Simulation summary

With DD-PBE0 on HSE06 geometries, we obtain for the carbon–carbon complex (C$_{\mathrm{B}}$–C$_{\mathrm{B}}$) in h-BN (at the measured lattice, charge +1, spin 1/2, about C2v symmetry, nucleus: B with 3 N at 1.43 to 1.46 Å, 2.46 Å from the atom with the most spin) an a$_{iso}$(¹¹B) of -3.50 MHz, a b(¹¹B) (A∥ = a + 2b) of -0.71 MHz, an e²qQ/h for ¹¹B of 3.61 MHz and an integrated spin magnetization in the atom's Voronoi volume of 0.003 electrons.